First-principles data

formula, system, functional, result
"(Sr,W)-codoped HfO2 in the non-polar Pbcn phase, with Sr on 6.25% and W on 6.25% of cation sites", "fully relaxed, single Hf28Sr2W2O64 SQS", r²SCAN+rVV10, "Q_Bader(Sr), mean 1.60 e; Q_Bader(Hf), mean 2.73 e; Q_Bader(W), mean 3.16 e; Q_Bader(O), mean -1.34 e"
"non-polar orthorhombic (Pbcn) HfO2 with Sr on 6.25% of the cation sites and compensating vacancies on 3.12% of the O sites, with the dopants filling adjacent cation planes in turn, normal to the polar phase's c axis", "stress-free, Hf30Sr2O62 cell", r²SCAN+rVV10, "Q_Bader(Sr), mean 1.61 e; Q_Bader(Hf), mean 2.72 e; Q_Bader(O), mean -1.37 e"